Formula	Symmetry	System	Method	Remark	Substitution energy [eV]
pyrite-type palladium pernitride	-	substitutional sulfur impurity at the nitrogen site, 1 in 32	r2SCAN meta-GGA	doubtful	-0.3
fergusonite lanthanum niobate	C2/c	substitutional iridium impurity at the niobium site, 1 in 4	vdW-DF-cx	doubtful: it includes the strain energy of another functional's geometry	8.7
cubic perovskite barium stannate	-	substitutional copper impurity at the tin site, 1 in 7	r2SCAN+D3(BJ)-ATM	-	6.1
SnSb2Te4	R-3m	substitutional titanium impurity at the antimony site, 1 in 8	SevenNet-l3i5 (machine-learned potential)	doubtful: it includes the strain energy of another functional's geometry	-1.2
Pt8In2P	Cmmm	Ga substituting for In, 1 in 6	vdW-DF2	doubtful: it includes the strain energy of another functional's geometry	0.0
In4Ga2P5As	Cm	substitutional selenium impurity at the phosphorus site (site 2 of 5), 1 in 15	PET-MAD-S 1.6 (machine-learned potential)	-	-0.4
C15 NbCr2	-	substitutional vanadium impurity at the chromium site, 1 in 16	MS0	-	-0.6
LaFeAl4	Pmma	substitutional lead impurity at the aluminum site (next to 6 Al, 2 Fe and 4 La), 1 in 16	PET-OMAD-S (machine-learned potential)	-	0.4
purple gold (AuAl2)	-	substitutional ruthenium impurity at the gold site, 1 in 8	r2SCAN meta-GGA	-	0.3
Sn5Te7	P-3m1	substitutional indium impurity at the tin site (site 2 of 3), 1 in 15	r2SCAN meta-GGA	doubtful: it includes the strain energy of another functional's geometry	-0.4
zirconium silicon sulfide	P4/nmm	substitutional zinc impurity at the silicon site, 1 in 8	DFT (PBEsol)	doubtful	0.9
Pb3SnSe2Te2	P4mm	substitutional antimony impurity at the tin site, 1 in 4	r2SCAN+rVV10	doubtful	1.0
TiAgCu4	F-43m	substitutional gold impurity at the copper site, 1 in 16	r2SCAN meta-GGA	-	0.0
L12 TaCo3	-	substitutional iron impurity at the tantalum site, 1 in 8	DFT (PBEsol)	-	2.0
Sc5Si3	P63/mcm	Mo substituting for Sc (15-fold site), 1 in 20	DFT (PBEsol)	-	1.2
Ti2IrRhNi2Al2	P-4m2	substitutional hafnium impurity at the titanium site, 1 in 8	PET-OMat-S (machine-learned potential)	-	0.0
Cd2Hg2Se3Te	P1	substitutional silver impurity at the mercury site (next to 2 Se and 2 Te), 1 in 8	DFT (PBEsol)	-	0.7
Cs4KCuO2Se	P4/mmm	substitutional bromine impurity at the selenium site, 1 in 4	r2SCAN meta-GGA	-	0.1
Ti3IrPdIn3	P-6	substitutional zirconium impurity at the titanium site, 1 in 9	vdW-DF2	doubtful: it includes the strain energy of another functional's geometry	-0.3
Hf3Ge2	P4/mbm	Pt substituting for Ge, 1 in 12	vdW-DF-cx	doubtful: it includes the strain energy of another functional's geometry	0.1
Sr2Pt4CuAl3	P-4m2	Li substituting for Cu, 1 in 4	r2SCAN+rVV10	doubtful: it includes the strain energy of another functional's geometry	-0.6
CaTeO4	P2/c	Sc substituting for Ca, 1 in 8	r2SCAN+D3(BJ)-ATM	-	-0.4
Ga3AlN4	Pmm2	substitutional carbon impurity at the nitrogen site (next to 1 Al and 3 Ga), 1 in 16	DFT (PBEsol)	doubtful	4.0
Mo2Ru3Ni3	P-6m2	substitutional silver impurity at the ruthenium site, 1 in 9	r2SCAN meta-GGA	-	1.5
Zr2PtGa2	P4/mbm	Nb substituting for Zr, 1 in 12	HSE06 hybrid DFT	-	1.1
D022 TaPd3	I4/mmm	Cd substituting for Pd (site 2 of 2), 1 in 27	HSE06 hybrid DFT	-	1.4
chalcopyrite silver aluminum sulfide	-	substitutional ruthenium impurity at the silver site, 1 in 10	r2SCAN meta-GGA	-	2.2
Ba5Au2O8	I4/mmm	substitutional cobalt impurity at the gold site, 1 in 4	DFT (PBEsol)	-	-0.8
Pt2AgSe4	I4_1/amd	substitutional palladium impurity at the platinum site, 1 in 8	DFT (PBEsol)	-	0.0
B2 VRu	Pm-3m	W substituting for V, 1 in 16	r2SCAN+rVV10	-	1.2
magnesium metasilicate post-perovskite	Cmcm	substitutional boron impurity at the silicon site, 1 in 12	BEEF-vdW	doubtful: it includes the strain energy of another functional's geometry	4.5
In2PbCl2Br2	P-1	substitutional gallium impurity at the lead site, 1 in 5	OFR2	doubtful: it includes the strain energy of another functional's geometry	1.1